Simulation summary

| Compound | Case | Theory | Remark | Result |
|---|---|---|---|---|
| O_i in amorphous InGaZnO4 generated with a cooling rate of 3 K/ps | at a site where it rests at charge 0 as a peroxide ion, with O bonded to Zn at 2.08 Å, Ga at 2.20 Å, Zn at 2.21 Å, and O bonded to Ga at 1.93 Å, In at 2.20 Å | HSE06 hybrid DFT | a learned potential made the glass; not checked against measurements, and a related check on crystals missed; a single hole may be bound too weakly; one site in one model | effective correlation energy U_eff 0.05 eV |
| interstitial H near the interface of nitrided SiO2 on the polar faces of 4H-SiC | 1.1 Å into the amorphous SiO2 from interface 1, the Si face, (0001), of 4H-SiC against nitrided SiO2, bonded to 1 C at charge +2, bonded to 1 Si at charge -1 | HISS | one site in one model; the same calculation in HSE06 missed its lab check | effective correlation energy U for defect charge q = 0 0.55 eV |
| self-trapped holes (a peroxide at charge +2) in amorphous In-Ga-Zn oxide (In:Ga:Zn = 2:3:1) | mean over sites at the top of the valence band | HSE06 (relaxed in HSE06) | a learned potential made the glass; not checked against measurements, and a related check on crystals missed | effective correlation energy U_eff -0.68 eV |
| interstitially incorporated O2 molecule in amorphous indium-zinc oxide (In:Zn molar ratio of 1:1) | at a site beside a void where it rests at charge 0 as a triplet O2 molecule, with O bonded to In at 2.60 Å, and O bonded to Zn at 2.29 Å, Zn at 2.40 Å | DD-PBE0 | a learned potential made the glass; not checked against measurements, and a related check on crystals missed; one site in one model; includes a lasting rearrangement of the glass | effective correlation energy U_eff 0.86 eV |
| H interstitial near the amorphous Al2O3/amorphous SiO2 interface | 4.9 Å from interface 2 in a-Al2O3, bonded to 1 O for q = +1 and to 2 Al for q = -1 | HSE06 hybrid DFT | one site in one model; includes a wider rearrangement of the stack; the H stays a proton, with its electrons on the stack's own atoms; not converged with the cell's size; this method missed its lab check | effective correlation energy U for defect charge q = 0 -3.26 eV |
| an interstitial O2 molecule in amorphous In-Zn oxide (In:Zn = 1:3) | mean over sites beside voids | HISS | a learned potential made the glass; not checked against measurements, and a related check on crystals missed | effective correlation energy U_eff 0.46 eV |
| interstitially incorporated O2 molecule in amorphous indium-gallium oxide (In:Ga molar ratio of 1:2) | site bordering a void, geometry at charge 0: spin-triplet O2, both O atoms without metal bonds | HSE06 hybrid DFT | a learned potential made the glass; not checked against measurements, and a related check on crystals missed; one site in one model | effective correlation energy U_eff 0.33 eV |